With mBEEF, we obtain for CsRb2RhO4 in I-4m2, #119 a total magnetic moment per atom of 0.2 μB/atom.
With PBEsol+SOC, we obtain for BaLaMn2S5 in P4/mmm, #123 ((001)-plane biaxial strain: -1.5%) a total magnetic moment per atom of 0.9 μB/atom.
Calculations on TmCsTe2 in R-3m, #166 with LDA+U yield a total magnetic moment per atom of 0.3 μB/atom.
With r2SCAN, we obtain for V2OF5 in C2, #5 ((001)-plane biaxial strain: -3.6%) a total magnetic moment per atom of 0.4 μB/atom.
With WC, we obtain for rhombohedral BiFeO3 in R3c (+2% biaxial strain in the (11-20) plane, other dimensions held) a total magnetic moment per atom of 0.0 μB/atom. In the lab, BiFeO3 (perovskite) shows a saturation moment per atom of 0.01 μB (in a saturating field, 5 K, weak ferromagnetism of canted antiferromagnet, epitaxial film, SQUID magnetometry).
With r2SCAN, we obtain for TiMnIrRu in F-43m, #216 a total magnetic moment per atom of 1.0 μB/atom.
Calculations on NpPd2Si2 in I4/mmm, #139 with WC (remark: not the ground state) yield a total magnetic moment per atom of 0.7 μB/atom.
With PBEsol, we obtain for Mn2InN in P63/mmc (remark: not the ground state) a total magnetic moment per atom of 0.8 μB/atom.
With MGGAC, we obtain for spinel MgFe2O4 (remark: not the ground state) a total magnetic moment per atom of 1.4 μB/atom. As measured, it has a saturation moment per atom of 0.157 μB (spinel).
Calculations on SmScSi in I4/mmm, #139 ((100)-plane biaxial strain: +1.2%) with PBEsol yield a total magnetic moment per atom of 2.0 μB/atom.
With r2SCAN, we obtain for Fe2Se3 in R-3, #148 (remark: doubtful) a total magnetic moment per atom of 0.6 μB/atom.
With r2SCAN, we obtain for Mn2CuGa in P4/mmm, #123 a total magnetic moment per atom of 1.9 μB/atom.
Calculations on Sr3IrO6 in Fm-3m, #225 (lattice parameters set to Ba3IrO6 values) with r2SCAN-L yield a total magnetic moment per atom of 0.3 μB/atom.
Calculations on Gd2O2Te in I4/mmm, #139 with PBEsol yield a total magnetic moment per atom of 2.8 μB/atom.
With r2SCAN, we obtain for Co8Ge in I4/mmm a total magnetic moment per atom of 1.6 μB/atom.
Calculations on FeCo4Mn in P6/mmm, #191 with rVV10 yield a total magnetic moment per atom of 2.0 μB/atom.
Calculations on Mn5Al6 in Immm, #71 with HSE06 yield a total magnetic moment per atom of 1.7 μB/atom.
With PBEsol, we obtain for GdCu2 in Imma, #74 ((001)-plane biaxial strain: -1.5%) a total magnetic moment per atom of 2.4 μB/atom.
Calculations on Ni3Au in P6_3/mmc, #194 with AM05 yield a total magnetic moment per atom of 0.4 μB/atom. In experiments on Ni0.75Au0.25 (alloy, Fm-3m), the saturation moment per atom is 0.32 μB (quenched solid solution, from saturation magnetisation extrapolated to 0 K).
Calculations on Co3Pd2 in R-3m, #166 (AFM stacking of FM (11-20) layers) with SOGGA11 yield a total magnetic moment per atom of 0.0 μB/atom.
Calculations on NpAsTe in P4/nmm, #129 with r2SCAN yield a total magnetic moment per atom of 1.2 μB/atom.
With mBEEF, we obtain for Fe5Ga in Cmmm, #65 a total magnetic moment per atom of 2.2 μB/atom.
With TM, we obtain for Co2Al3 in I4/mmm a total magnetic moment per atom of 0.2 μB/atom.
With r2SCAN, we obtain for NpBr4 in I41/amd (+2.25% biaxial strain in the (100) plane) a total magnetic moment per atom of 0.6 μB/atom.